| Compound | Symmetry | Functional | Result | measured |
|---|---|---|---|---|
| SnSiS3 | P21/m | rev-vdW-DF2 | density 3.45 g/cm³ | - |
| GeSbBr8 | C2 | r2SCAN+rVV10 | density 4.11 g/cm³; energy above competing phases 17 meV/atom; cohesive energy 2.45 eV/atom | - |
| HfTi2O6 | Pca21 | r²SCAN | density 6.41 g/cm³; energy above competing phases 13 meV/atom; cohesive energy 7.11 eV/atom | - |
| Sc2TiSnO6 | P-3 | r2SCAN+rVV10 | density 4.31 g/cm³; energy above competing phases 39 meV/atom; cohesive energy 6.62 eV/atom | - |
| ErZrSbO5 | P4mm | r2SCAN+rVV10 | density 5.80 g/cm³; energy above competing phases 351 meV/atom | - |
| Cu3Mg2AlO8 | P4332 | r2SCAN+U | density 4.67 g/cm³ | - |
| ScIn3S6 | P-31m | r2SCAN+rVV10 | density 4.43 g/cm³; energy above competing phases 69 meV/atom; cohesive energy 4.13 eV/atom | - |
| MnAl2VS5 | P2/m | r²SCAN | density 2.98 g/cm³; energy above competing phases 45 meV/atom; cohesive energy 4.53 eV/atom | - |
| Os12Ir5B17 | P-6m2 | r²SCAN | density 16.08 g/cm³; energy above competing phases 22 meV/atom; cohesive energy 7.25 eV/atom; states at Fermi level 0.24 per eV per atom | - |
| AgNiPS4 | P21/m | r2SCAN+rVV10 | density 4.07 g/cm³; cohesive energy 3.67 eV/atom | - |
| CoMoF5 | P-1 | r2SCAN+U | density 4.19 g/cm³ | - |
| PdCu2Sb2 | P21/c | r2SCAN+rVV10 | density 8.98 g/cm³; energy above competing phases 126 meV/atom; cohesive energy 3.75 eV/atom; states at Fermi level 0.32 per eV per atom | - |
| ScNiSb | F-43m | r²SCAN | density 6.01 g/cm³; energy above competing phases 601 meV/atom; cohesive energy 4.13 eV/atom | - |
| Tl2MoSe4 | Pnma | r2SCAN+rVV10 | density 6.50 g/cm³; energy above competing phases 91 meV/atom; cohesive energy 3.52 eV/atom | - |
| SnS | P213 | r2SCAN+rVV10 | density 4.72 g/cm³; energy above competing phases 52 meV/atom; cohesive energy 3.74 eV/atom | SnS (Pnma): density = 5.08 g/cm³ (288 to 298 K), cohesive energy = 682 kJ/mol, or 3.53 eV per atom (heats of formation) |
| V3Fe5Zn2 | P4/mmm | r²SCAN | density 7.31 g/cm³; energy above competing phases 39 meV/atom; cohesive energy 4.11 eV/atom; states at Fermi level 0.42 per eV per atom | - |